Computed values

According to r2SCAN, RbK2InCl4 (P2/m) (+1.5% biaxial strain in the (001) plane) has a largest In–ligand distance in the first coordination shell of 3.246 angstrom and an out-of-plane strain ε⊥ for the (001) orientation of -1.880 %.